DFT results

EV93 gives the RbCl3(100) surface (space group P-1, No. 2) (22.0 Å film) (remark: doubtful: the run may have ended in a false, metastable or unconverged electronic or spin state) an ionization potential of 6.67 eV.
TASK gives the MgCuP(110) surface (space group F-43m, No. 216) (4.1 Å film) an ionization potential of 3.14 eV.
DFT-PBEsol predicts that the Al5NAs4(010) surface (space group Cm, No. 8) (7.7 Å film) has an ionization potential of 5.37 eV.
DFT (LDA) predicts that the strontium polonide(001) surface (space group Fm-3m, No. 225) (13.5 Å film) has an ionization potential of 4.94 eV.
DFT-r2SCAN predicts that a neutral O vacancy in a sheet of CaO4Cl2 (28-atom cell) (remark: doubtful) has an ionization potential of 4.90 eV.
rev-vdW-DF2 predicts that the Rb2TeCl2Br4(101) surface (space group I4/m, No. 87) (18.3 Å film) has an ionization potential of 6.29 eV.
DFT (LDA) gives the MgHgSe2(100) surface (space group Pna21, No. 33) (14.8 Å film) an ionization potential of 5.97 eV.
DFT-PBEsol predicts that the scandium orthotantalate(100) surface (space group Pmn21, No. 31) (7.8 Å film) has an ionization potential of 7.45 eV.
DFT-PBEsol gives the (11-20) surface of Sn2Ge3C (space group P3m1) (3.9 Å film) an ionization potential of 4.59 eV.
HSE12 predicts that a 2D form of cadmium(II) iodide has an ionization potential of 7.24 eV.
DFT-r2SCAN predicts that the K4AgCl5(100) surface (space group I4, No. 79) (4.8 Å film) has an ionization potential of 5.17 eV.
vdW-DF3-opt1 gives the α-lithia(110) surface (8.1 Å film) an ionization potential of 5.13 eV.
DFT-r2SCAN gives the AgAuAl2O4(11-20) surface (space group P-6m2, No. 187) (5.8 Å film) an ionization potential of 4.66 eV.
DFT-r2SCAN gives the Sn2STe(010) surface (space group Pmc21, No. 26) (13.8 Å film) an ionization potential of 4.86 eV.
HSEsol predicts that the Sr2SnS3(001) surface (space group C2/c, No. 15) (11.9 Å film) has an ionization potential of 3.99 eV.
DFT-PBEsol gives the tetragonal germanium oxide(100) surface (8.9 Å film) an ionization potential of 8.40 eV.
DFT-HSE06 gives the hafnium dioxide(100) surface (space group C2/m, No. 12) (5.2 Å film) an ionization potential of 8.09 eV.
sX-LDA predicts that the (100) surface of In2Ga2S5Se (space group C2) (18.6 Å film) (remark: doubtful: the cells may differ in a second way, such as a distortion that only some of them made, so their differences needn't come from the stated change) has an ionization potential of 6.73 eV.
DFT-PBEsol predicts that a 2D form of MgSn3O4 (remark: doubtful) has an ionization potential of 3.39 eV.
DFT-HSE06 predicts that Pb at the Ag position in a sheet of Ag2HfCl6 (1 in 8) has an ionization potential of 3.89 eV.
r²SCAN+D3(BJ) gives a 2D form of stannic oxide (space group P-3m1, No. 164) (1 layer) an ionization potential of 8.74 eV. Experimentally, SnO2 (P42/mnm) has an ionisation energy of 8.6 eV.
DFT-HSE06 predicts that the ferrous niobate(001) surface (space group C2/m, No. 12) (6.0 Å film) has an ionization potential of 5.06 eV.
DFT-HSE06 predicts that a slab cut parallel to the (010) plane of BiSb3Te6 (about 8 Å thick (on the ordered crystal's own axes)) has an ionization potential of 5.18 eV.
HSE12s predicts that a 2D form of Ca2MnBr6 has an ionization potential of 7.95 eV.